We ran r²SCAN on the neutral Si_{C} defect (site 3 of 5) in Sn4Si4C5Ge3 (No. 1) (32-atom simulation cell) and found that its average DOS within approximately ±0.4 eV of the Fermi level is 0.092 states/eV per atom.
We ran optPBE-vdW on the neutral V_{Rh} defect in Nb2Ir9Rh (No. 123) (48-atom simulation cell) and found that its average DOS within approximately ±0.4 eV of the Fermi level is 0.791 states/eV per atom.
We ran GGA-PBEsol on AuSnSb2 (No. 122) and found that its softest optical mode frequency at q = 0 (negative if unstable) is 32.97 cm^-1.
When Y4N2Te3 (C2/m) is calculated with AM05, the CBM effective mass is 0.51 m_e.
When the neutral V_{N} defect (site 2 of 7) in Ga4Al4N7As (No. 8) (32-atom simulation cell) is calculated with HISS, the average DOS within approximately ±0.4 eV of the Fermi level is 0.058 states/eV per atom.
We ran r²SCAN on the In_{Zn} defect (6-fold site) in Ca3PtZn8 (No. 166) (1 out of 32) and found that its average DOS within approximately ±0.4 eV of the Fermi level is 0.392 states/eV per atom.
We ran r2SCAN+D4 on the neutral In_{Se} defect (site 7 of 8) in ordered In0.875Ga0.125Se (No. 156) (vs. pure elements, 48 atoms/cell) (remark: doubtful) and found that its formation enthalpy is 3.28 eV.
We ran PET-OMat-S (machine-learned potential) on CrCo (Pmma) and found that its V/N is 10.8 Å3/atom.
We ran PBEsol+D3 on the neutral Se_{Te} defect in a sheet of CuBiSeTe (vs. pure elements, 32 atoms/cell) (remark: doubtful: it includes the strain energy of another functional's geometry) and found that its formation enthalpy is -0.25 eV.
We ran PET-OMat-S (machine-learned potential) on the (0001) face of Ru4Co (No. 166) (10.6 Å thick) and found that its surface formation energy is 2.19 J/m^2.
We ran r²SCAN on a neutral C vacancy in Hf3Ti2C2N3 (R-3m) (40-atom cell, from the pure elements) and found that its formation enthalpy is 1.68 eV.
We ran r²SCAN on the (100) surface of CuSbSe (Pmn21) (9.6 Å film) and found that its surface formation energy is 0.46 J/m^2.